Calculated properties

formula & space group & theory & result \\
\hline
InNi2Ag & P63/mmc & SevenNet-0 (machine-learned potential) & average volume per atom 15.4 A^3/atom \\
K2NaInBr4 & P2/m & DFT (PBEsol) & VRH shear modulus G 7.99 GPa; VRH Young's modulus 20.87 GPa; Poisson's ratio (Hill) 0.306; polycrystalline P-wave velocity 2.913 km/s; shear sound speed (polycrystalline) 1.539 km/s \\